Computed values

We ran RPBE on Pt migration along the Σ5 (210)[001] symmetric tilt grain boundary in fcc Rh (remark: the same calculation in r2SCAN missed its lab check) and found that its segregation energy referenced to the solute's lowest-energy site in bulk Rh (negative values favor segregation) is -0.25 eV.
We ran r2SCAN with HSE06 band edges on Ni substituting for Mg in MgZn3Se4 [No. 215] (atomically ordered alloy) (remark: less sure for a partly filled d or f shell; the host's gap may be too narrow; this method missed its lab check) and found that its (1+/0) charge transition level above the VBM is 0.49 eV, its (1+/0) charge transition level below the CBM is 2.15 eV, its (0/1-) charge transition level above the VBM is 2.04 eV and its (0/1-) charge transition level below the CBM is 0.60 eV.
We ran PBEsol on HSE06 geometries on N on O's site next to a vacancy of O in ZrSiO4 [I41/amd] (charge 0, spin 1/2, about Cs symmetry, nucleus: Zr with 1 N at 2.11 Å and 7 O at 2.14 to 2.34 Å, 3.55 Å from the atom with the most spin) (remark: this charge is never the stable one; the isotropic part lacks core polarization) and found that its Zr-91 spin-dipolar hyperfine constant A_dip (A∥ = A_iso + 2A_dip) is -4.65 MHz.
When Nb_Co in CoSi(100) (Co/Si-terminated, site depth 4.3 Å) is calculated with RPBE on rescaled rev-vdW-DF2 geometries (remark: the same calculation in rev-vdW-DF2 missed its lab check on pure metals; the clean slab may be magnetic), the reaction energy for substituting Nb for Co, consuming solid Nb and forming ferromagnetic solid Co is 2.33 eV.
When a Ga atom (bonded to 4 O; 3.51 Å from the defect) at an O vacancy with one H 2.5 Å away (charge -1; as H on metal; the missing O was bonded to 4 In; the metals nearest to the vacant site are In at 1.9 Å, In at 2.0 Å, In at 2.5 Å, In at 2.7 Å and Ga at 3.6 Å) in reduced-density amorphous InGaZnO4 (ρ = 5.53 g cm⁻³) is calculated with r2SCAN (remark: not checked against measurements; a learned potential made the glass; metals trap two of the electrons, and in HSE06 such forms are almost never as stable as charge +1; includes a lasting rearrangement of the glass; without the cell's charged background, about 0.2 eV higher per unit of positive charge; with the core hole its sign may differ), the Ga 1s binding energy shift without final-state effects, relative to the Ga average in the defect-free film is -0.17 eV and the defect-induced initial-state shift in the Ga 1s binding energy of the same atom is -0.02 eV.
When vacancy-mediated migration of Ta in zirconium monocarbide (ZrC) [No. 225] (substituting for Zr, as a complex with a vacant Zr site) is calculated with RPBE on r2SCAN geometries (remark: the same calculation in r2SCAN missed its lab check; a lower path may be missing), the Q at fixed vacancy concentration is 5.06 eV.
When a complex of an interstitial H atom and La substituting for Hf in hafnium orthosilicate (HfSiO4) [No. 141] (charge +2, spin 1, about C1 symmetry, nucleus: O with 1 Si at 1.64 Å and 1 Hf at 2.07 Å, 6.67 Å from the atom with the most spin) is calculated with r2SCAN on HSE06 geometries (remark: the defect's images may have set the spin's place), the quadrupolar coupling constant χ of oxygen-17 is -7.41 MHz and the local spin population from Voronoi analysis is 0.480 electrons.
We ran r2SCAN+rVV10 + transition-state theory with a kT/h prefactor on a V_O defect in the vicinity of the interface between HfO2/SiO2 and Si0.75Ge0.25(001) coherently strained to Si (1.2 Å into the amorphous SiO2 from interface 1, the upper (001) face of Si0.75Ge0.25 against SiO2, total charge 0, reaction: Si-Si + HF → Si-F + H-Si) (remark: one path at one site in one model; may include a change elsewhere in the stack; not checked against measurements) and found that its log10(k_forward [s⁻¹]), ZPE included, at 125 °C is 2.7, its log10(k_forward [s⁻¹]), ZPE included, at 400 °C is 7.1, its log10 k_−1 (k_−1 in s⁻¹, reverse step, ZPE-corrected) at 125 °C is -27.0 and its log10 k_−1 (k_−1 in s⁻¹, reverse step, ZPE-corrected) at 400 °C is -10.5.
We ran PBEsol on r2SCAN geometries on a single interstitial Zr atom in a-Ru80P20 (largest interstitial voids as initial sites, relaxed, arithmetic mean over sites) (remark: not checked against measurements; a learned potential made the glass) and found that its E_sol (ref. bulk Zr) is -1.03 eV.
We ran LAK on r2SCAN geometries on wurtzite CdS (P6₃mc) in which 2.78% of the S sites hold I, a dopant density of 5.5×10²⁰ cm⁻³ (periodically arranged neutral impurities, cell dimensions from r2SCAN+rVV10 for the undoped crystal, no spin-orbit interaction) (remark: the same calculation in HSE06 missed its lab check) and found that its calculated ΔE_g (undoped host, same electron density, jellium background) is 0.000 eV, its absorption-edge blueshift for the pristine host with as many added electrons and a uniform compensating background is 1.026 eV, its optical effective mass of the undoped host with the same number of electrons added in a jellium background is 0.382 m₀ and its unscreened free-carrier plasma energy of the undoped crystal with as many electrons and a uniform neutralising background is 1.41 eV.
When a Ti atom (in C9H21O3Ti; bonded to 3 O, and to Si of the surface) of the adsorbed product of the step Si-H* + Ti(OiPr)4 → Si-Ti(OiPr)3* + iPrOH on Si0.5Ge0.5(100)-(2×1), with one H on each dimer atom (coverage 0.82 per nm²) is calculated with r2SCAN on r2SCAN+rVV10 geometries (remark: one random arrangement of the alloy; the product may have lower forms), the Ti Bader charge (ground state) is 2.02 e.
We ran rev-vdW-DF2 on the surface reaction CH3OH(ads) + O(ads) → CH3O(ads) + OH(ads) on Ru(10-15) bearing 8.9 preadsorbed O per nm² (lateral cell area: 1.35 nm²) (remark: the layer rearranges into a higher form than its reference, and a lower one may exist; the search may have missed a lower arrangement of the layer) and found that its O–H distance in the transition state, breaking bond is 1.32 Å, its length of the forming H-O bond in the transition state is 1.13 Å, its ν_imag of the transition state (magnitude, slab frozen) is 455 1/cm and its net Bader charge of the adsorbate at the transition state is -0.78 e.